First-principles data

crystal, symmetry, system, theory, ionization energy [eV]
ZnMgO2, "R3m, #160", "(11-20) facet, 9.8 Å thick film", PBE0@PBE, 7.4
Ga5InN6, "P31m, #157", "(10-10) facet, 14.6 Å thick film", GGA-PBEsol, 6.0
WS2, -, atomically thin sheet, AM05, 5.6
AlScO3, "R3c, #161", "(11-20) facet, 10.2 Å thick film", r²SCAN0, 8.4